We ran SevenNet-l3i5 (machine-learned potential) on IrNi5Cu2Al8 in Cmmm and found that its lowest q = 0 optical phonon frequency ν_opt (minus sign if imaginary) is 43.02 cm⁻¹.